Computed values

ZnBeO2 [I-42d, #122] was studied in hybrid DFT (HSE06), where its net moment equals 0.0 μB/atom.
Within DFT (r2SCAN), Pt8In [I4/mmm, #139] is found to have a shear modulus of 67 GPa and a Young's modulus of 183 GPa.
Within mBJ, Cd2P2O7 [P-1, #2] is found to have a theoretical excess of the least direct gap over the band gap in mBJ of 0.31 eV.
CuCdAlTe3 [Cm, #8] was studied in hybrid DFT (HSE06), where its theoretical least direct gap equals 1.51 eV.